First-principles data

compound	case	functional	remark	result
amorphous mixed oxide of indium, gallium and zinc in the atomic proportions 4:2:3	O atom (bonded to 4 In; 2.34 Å from the defect) at an O vacancy holding one H (charge -1; as H on metal; the missing O was bonded to 2 In and 1 Zn; nearest metals In at 1.7 Å, In at 2.1 Å, Zn at 2.1 Å, In at 3.4 Å and In at 3.5 Å)	DFT (r2SCAN)	such values missed their lab check; a learned potential made the glass; metals trap two of the electrons, and in HSE06 such forms are almost never as stable as charge +1	NQCC C_Q for ¹⁷O -1.64 MHz; η (EFG) 0.81
InGaZnO4 (amorphous, low density, 5.24 g/cm³)	O atom (bonded to 2 In and 2 Zn; 3.54 Å from the defect) at an O vacancy (charge 0; the missing O was bonded to 2 In and 1 Zn; nearest metals In at 1.6 Å, In at 1.7 Å, Zn at 2.2 Å, Ga at 3.2 Å and Zn at 3.3 Å)	LAK on r²SCAN geometries	such values missed their lab check; a learned potential made the glass	NQCC C_Q for ¹⁷O -1.78 MHz
amorphous mixed oxide of indium, gallium and zinc in the atomic proportions 1:3:2	O atom (bonded to 2 Ga and 1 Zn; 2.87 Å from the defect) at an O vacancy holding one H (charge +1; as H on metal; the missing O was bonded to 1 In, 1 Ga and 2 Zn; nearest metals Ga at 1.7 Å, Zn at 2.1 Å, Zn at 2.3 Å, In at 2.8 Å and Ga at 3.5 Å)	HSE06 on r²SCAN geometries	such values missed their lab check; a learned potential made the glass	NQCC C_Q for ¹⁷O 4.28 MHz
amorphous mixed oxide of indium, gallium and zinc in the atomic proportions 1:3:6	O atom (bonded to 4 Zn; 3.03 Å from the defect) at an O vacancy holding two H (charge +2; as one H on metal and a hydroxyl; the missing O was bonded to 1 In, 1 Ga and 2 Zn; nearest metals Ga at 1.9 Å, Zn at 2.0 Å, Zn at 2.2 Å, In at 3.1 Å and Ga at 3.5 Å)	DFT (r2SCAN)	such values missed their lab check; a learned potential made the glass	NQCC C_Q for ¹⁷O -0.88 MHz; η (EFG) 0.29
amorphous oxide of In and Zn in the atomic ratio 1:1	O atom (bonded to 4 Zn; 2.60 Å from the defect) at an O vacancy holding two H (charge 0; as two H on metals; the missing O was bonded to 3 In and 1 Zn; nearest metals Zn at 1.9 Å, In at 2.1 Å, In at 2.2 Å, In at 2.7 Å and Zn at 3.2 Å)	LAK on r²SCAN geometries	such values missed their lab check; a learned potential made the glass	NQCC C_Q for ¹⁷O 2.02 MHz
amorphous mixed oxide of indium, gallium and zinc in the atomic proportions 4:1:1	O atom (bonded to 1 In and 2 Ga at 1.84 to 2.22 Å), defect-free, quenched sample 2	HSE06 on r²SCAN geometries	such values missed their lab check; a learned potential made the glass	NQCC C_Q for ¹⁷O 4.39 MHz
amorphous oxide of In and Ga in the atomic ratio 3:1	O atom (bonded to 3 In; 3.04 Å from the defect) at interstitial H (charge +1; as a hydroxyl; nearest metals In at 2.4 Å, Ga at 2.6 Å, In at 2.7 Å, In at 2.9 Å and Ga at 3.2 Å)	DFT (r2SCAN)	such values missed their lab check; a learned potential made the glass	NQCC C_Q for ¹⁷O -3.96 MHz; η (EFG) 0.46
a-In2O3	O atom (bonded to 4 In; 3.01 Å from the defect) at an O vacancy holding one H (charge -1; as H on metal; the missing O was bonded to 3 In; nearest metals In at 2.1 Å, In at 2.4 Å, In at 2.5 Å, In at 3.2 Å and In at 3.6 Å)	DFT (r2SCAN)	such values missed their lab check; a learned potential made the glass; it may ionize in a larger cell; metals trap two of the electrons, and in HSE06 such forms are almost never as stable as charge +1; includes a lasting rearrangement of the glass	NQCC C_Q for ¹⁷O -3.10 MHz; η (EFG) 0.44